DFT results

When TaSi7C8 [R3m] (+1.6% uniaxial strain along [0001]) is calculated with PET-MAD-S 1.6 (machine-learned potential), the energy difference ΔE with respect to the unstrained lattice is 3.861 meV per atom and the uniaxial normal stress (compression negative) is 7.221 GPa.
When dipalladium silicide (Pd2Si) [P6_3/mmc, hexagonal] is calculated with revTPSS (remark: doubtful: it includes the strain energy of another functional's geometry), the E_f is -0.58 eV atom⁻¹. Experiment gives Pd2Si (P-62m) a formation enthalpy of -240.2 kJ/mol.